Simulation summary

compound & theory & remark & result \\
\hline
Cu/Cu(111), single adatom at an A-type step with alternating Cu and In edge atoms & transition-state theory on PBEsol with r²SCAN+rVV10's prefactor & the same calculation in r2SCAN+rVV10 missed its lab check on barriers; the adatom is metastable, as it's lower once it enters or rearranges the surface; the added element's arrangement is assumed; only a scale, as the barrier is under 3 kT & rate per path of hopping on the terrace (25 °C) 2.1e+11 s⁻¹; rate per path of hopping on the terrace (100 °C) 3.3e+11 s⁻¹; rate per path of hopping on the terrace (250 °C) 5.5e+11 s⁻¹; rate per path of hopping on the terrace (400 °C) 7.3e+11 s⁻¹ \\
a single Rh adatom at an A step (with a square microfacet), with Bi in every second site of its edge, of Rh(111) & transition-state theory on PBEsol & the same calculation in r2SCAN+rVV10 missed its lab check on barriers; the adatom is metastable, as it's lower once it enters or rearranges the surface; the added element's arrangement is assumed; only a scale, as the barrier is under 3 kT & rate per path of hopping on the terrace (250 °C) 1.1e+11 s⁻¹; rate per path of hopping on the terrace (400 °C) 2e+11 s⁻¹ \\